{"compound": "Si(100)-(2×1), with one OH and one H on each dimer, and every OH on the same side of the row", "system": "reaction O-H* + Hf(NEtMe)4 → O-Hf(NEtMe)3* + HNEtMe (first ligand exchange), 1.18 nm² cell", "method": "r²SCAN+rVV10", "ΔE_ZPE of the overall reaction, from separated reactants to separated products [eV]": 0.05}